Calculated properties

VCu in P4/nmm, (001) surface
functional: r²SCAN
surface energy: 2.3 J/m2

hexagonal Ho3Er3Ta4B20(0001) surface in P6/mmm
functional: r²SCAN+rVV10
surface energy: 3.2 J/m2

Ta5Ge3 in I4/mcm, (211) surface
functional: r²SCAN
surface energy: 2.1 J/m2

rhombohedral KGdN2H2(10-11) surface in R-3m
functional: r²SCAN
surface energy: 0.3 J/m2

triclinic Ag8Ru8O27(010) surface in P1
functional: r²SCAN
surface energy: 0.7 J/m2

orthorhombic ordered In0.2Ga0.8Sb(530) surface in Cmc21
functional: r²SCAN
surface energy: 0.5 J/m2

LiBiCuSbS4 in Pmn21, (110) surface
functional: r²SCAN+D4
surface energy: 0.5 J/m2

trigonal ScTi6C3O6(2-1-12) surface in P-31m
functional: r²SCAN
surface energy: 1.2 J/m2

SrCu2Si in Cmcm, (110) surface
functional: r²SCAN
surface energy: 1.0 J/m2

Ti2WAl in Fm-3m, (110) surface
functional: r²SCAN
surface energy: 2.4 J/m2

tetragonal ordered ZnSn0.5Si0.5As2(101) surface in I-4
functional: r²SCAN
remark: may be polar
surface energy: 0.8 J/m2

monoclinic Cu(HSO4)2 (copper(II) hydrogen sulfate) in P21/c, (11-2) surface plane
functional: r²SCAN+U+rVV10
remark: perhaps lowered by a distortion
surface energy: 0.5 J/m2

triclinic ordered Ge0.75Si0.25Nb2Te4(100) surface in P-1
functional: r²SCAN+rVV10
surface energy: 0.2 J/m2

hexagonal AlTaN2(10-10) surface in P63/mmc
functional: r²SCAN
surface energy: 2.4 J/m2

orthorhombic LuHf2Pt3Sn2Bi(311) surface in C2221
functional: r²SCAN
remark: may be polar
surface energy: 1.6 J/m2

tetragonal Li2AgSbS4(101) surface in I-42m
functional: r²SCAN
surface energy: 0.3 J/m2

monoclinic Pb2PtSn3O12(110) surface in P2/c
functional: r²SCAN+rVV10
surface energy: 1.6 J/m2

tetragonal AcBiO2Te(116) surface in I4mm
functional: r²SCAN+rVV10
surface energy: 0.8 J/m2

triclinic CuGeP14(010) surface in P-1
functional: r²SCAN
surface energy: 0.1 J/m2

cubic Ba2TiGeO6(211) surface in Fm-3m
functional: r²SCAN
surface energy: 0.8 J/m2

tetragonal PbVO3(100) surface in P4mm
functional: r²SCAN
surface energy: 0.8 J/m2

TiCoGa5 in P4/mmm, (102) surface, no spin
functional: r²SCAN
surface energy: 1.2 J/m2

tetragonal Ru2AlGe2(001) surface in I4/mmm
functional: r²SCAN
surface energy: 1.0 J/m2

tetragonal Na6WSiS8(001) surface in I-4
functional: r²SCAN
surface energy: 0.3 J/m2

orthorhombic Hf3Pt3CuInSn2(101) surface in Imm2
functional: r²SCAN
surface energy: 1.6 J/m2

tetragonal Ir3PdSi2(210) surface in P-4m2
functional: r²SCAN
surface energy: 2.2 J/m2

Al2CS in P-4m2, (112) surface
functional: r²SCAN
surface energy: 1.5 J/m2

orthorhombic ScWOs(010) surface in Imma
functional: r²SCAN
surface energy: 2.7 J/m2

Ca2MgSeS2 in P3m1, (01-12) surface
functional: r²SCAN
surface energy: 0.5 J/m2

CsNbTeO6 in P4122, (111) surface
functional: r²SCAN
surface energy: 1.1 J/m2

hexagonal MgPt3B2(20-21) surface in P6222
functional: r²SCAN
remark: perhaps lowered by a distortion
surface energy: 1.4 J/m2

A15 Mo3Al(310) surface in Pm-3n
functional: GGA-PBEsol
surface energy: 3.2 J/m2